1. tetragonal Mg8Mn (space group No. 139): DFT (r2SCAN) permittivity at 633 nm (ε1) -27, permittivity at 633 nm (ε2) 14
2. Pu2AsS (space group R-3m): DFT (r2SCAN) band centre from the Fermi level (filled shells, As 4p) -2.40 eV, electrons per atom (filled shells, S 3p) 4.3, band centre from the Fermi level (filled shells, S 3p) -4.36 eV
3. tetragonal Ca2Ru2SnSi (space group No. 99): DFT (r2SCAN) unscreened plasma energy of free electrons 1.92 eV, least unscreened plasma energy over polarisations 1.11 eV, lowest plasmon 15.46 eV, sunlight absorbed by an opaque piece 53 %, daylight through a 10 nm film 32 %, width of hyperbolic range 0.00 eV
4. orthorhombic Cs2FeCrS4 (space group No. 70): hybrid DFT (HSE06) calculated least direct gap 2.04 eV
5. orthorhombic RbLaSiS4 (space group No. 62): r2SCAN+rVV10 field gradient Vzz (Rb) 3.08 ×10²¹ V/m², field gradient's asymmetry (Rb) 0.45, quadrupole coupling size (Rb) 9.93 MHz, highest NQR line (Rb) 5.13 MHz, field gradient Vzz (La) 8.73 ×10²¹ V/m², field gradient's asymmetry (La) 0.97
6. monoclinic Zr2Ir4Zn3 (space group No. 12): DFT (r2SCAN) electrons per atom (filled shells, Zr 4d) 3.2, band centre from the Fermi level (filled shells, Zr 4d) -3.01 eV, electrons per atom (filled shells, Ir 5d) 8.2, band centre from the Fermi level (filled shells, Ir 5d) -2.78 eV, electrons per atom (filled shells, Zn 3d) 9.9, band centre from the Fermi level (filled shells, Zn 3d) -7.38 eV
7. monoclinic Ba8PdAg2Au (space group No. 10): DFT (r2SCAN) states at the Fermi level per eV per atom of its element (Ba 5d) 0.85, states at the Fermi level per eV per atom of its element (Pd 4d) 0.047, states at the Fermi level per eV per atom of its element (Ag 4d) 0.020, states at the Fermi level per eV per atom of its element (Au 5d) 0.021
8. cubic LiGdHgPb (space group No. 216): hybrid DFT (HSE06) calculated band gap 0.00 eV
9. V3Co4Zn (space group P4/mmm): DFT (r2SCAN) site moments (Co) 1.31 μB, site moments (Zn) -0.04 μB
10. tetragonal LiPd5Tl2 (space group No. 139): DFT (r2SCAN) interband ε2 (0.5 eV) 34, interband ε2 (0.75 eV) 33, interband ε2 (1 eV) 45, interband ε2 (1.25 eV) 43, interband ε2 (1.5 eV) 38, interband ε2 (2 eV) 18
11. tetragonal LiTl2SbS4 (space group No. 82), 121Sb Mössbauer parameters: r2SCAN+rVV10 isomer shift against InSb (Sb) 2.54 mm/s, quadrupole coupling (Sb) -1.03 mm/s, field gradient Vzz (Sb) 2.35 ×10²¹ V/m², field gradient's asymmetry (Sb) 0.00
12. tetragonal PbBi2O6 (space group No. 136): DFT (r2SCAN) states at the Fermi level per eV per atom of its element (Pb 6s) 0.014, states at the Fermi level per eV per atom of its element (Pb 6p) 0.052, states at the Fermi level per eV per atom of its element (Bi 6s) 0.35, states at the Fermi level per eV per atom of its element (Bi 6p) 0.028, states at the Fermi level per eV per atom of its element (O 2p) 0.29
13. Mg5PtZn4 (space group P4/mmm): DFT (r2SCAN) width of hyperbolic range 0.00 eV, mean interband ε2 from 800 to 2500 nm 76
14. monoclinic PdIn3Sn (space group No. 12): DFT (r2SCAN) states at Fermi level with spin-orbit coupling 0.40 per eV per atom
15. monoclinic V2RuIr (space group No. 11): DFT (r2SCAN) net spin moment (with spin-orbit coupling) 0.55 μB per formula unit
16. orthorhombic Pd2PtAg5 (space group No. 55): DFT (r2SCAN) states at the Fermi level per eV per atom of its element (Pd 4d) 0.36, states at the Fermi level per eV per atom of its element (Pt 5d) 0.62, states at the Fermi level per eV per atom of its element (Ag 4d) 0.054